DFT-r2SCAN gives a vacancy of O next to interstitial H in wurtzite BeO in P63mc (charge -3, C1 symmetry, atom: the defect's H, with 2 Be as neighbours) an angle between two H–Be bonds at the central hydrogen atom of 86 deg.